Computed values

formula, symmetry, system, functional, remark, result
CNNaS, Pnma, "Cl_S, 1 of 8 replaced", PBEsol+SOC, -, cell spin magnetic moment 1.004 μB; largest atomic spin magnetic moment 0.325 μB; maximum absolute m_orb over all atomic sites 0.006 μB
CsH₂PdRb, Cmcm, -, HSE06, -, average nearest-neighbor distance around Rb (CN = 5) 3.121 Å
YCuP, -, "(11-20) film, about 8 Å thick (on the ordered crystal's own axes), with Co for the outermost Cu", HSE06, -, net magnetization 0.11 μ_B/atom
CoRu, P3m1, -, MN15-L, doubtful, DOS near E_F (about ±0.4 eV) 0.939 states/eV per atom; spin polarization P close to the Fermi level -4.57 %; largest atomic spin magnetic moment 2.090 μB